freestanding (101)-oriented Hf₀.₅Zr₀.₅O₂ thin film 8 cation layers thick, cut from the ferroelectric orthorhombic Pca2_1 phase, P ∥ c, alternating Hf/Zr planes, 2 H₂O(ads) per face and 1 H⁺ moved (P+ face → P− face) per 37 Å² by r²SCAN+rVV10 (remark: not checked against measurements) => spacing between cation layers 1 and 2 (counted from the polarization's positive face) 1.716 Å, spacing between cation layers 2 and 3 (counted from the polarization's positive face) 1.878 Å, spacing between cation layers 3 and 4 (counted from the polarization's positive face) 1.788 Å, spacing between cation layers 4 and 5 (counted from the polarization's positive face) 1.830 Å, spacing between cation layers 5 and 6 (counted from the polarization's positive face) 1.807 Å, spacing between cation layers 6 and 7 (counted from the polarization's positive face) 1.829 Å
unsupported 6-cation-layer HfO₂ (100) slab cleaved from the monoclinic P21/c phase, O adatoms bound as peroxide, 2 per 27 Å² on each surface by r²SCAN+rVV10 (remark: not checked against measurements) => spacing between cation layers 1 and 2 (counted from the surface, mean of both faces) 2.294 Å, spacing between cation layers 2 and 3 (counted from the surface, mean of both faces) 2.784 Å, spacing between cation layers 3 and 4 (counted from the surface, mean of both faces) 2.244 Å
a free-standing (110) film of 8 cation layers cut from monoclinic (P21/c) ZrO2, with 2 H2O taken up on each face per 39 Å² cell by r²SCAN+rVV10 (remark: not checked against measurements) => spacing between cation layers 1 and 2 (counted from the surface, mean of both faces) 1.423 Å, spacing between cation layers 2 and 3 (counted from the surface, mean of both faces) 2.173 Å, spacing between cation layers 3 and 4 (counted from the surface, mean of both faces) 1.491 Å, spacing between cation layers 4 and 5 (counted from the surface, mean of both faces) 2.143 Å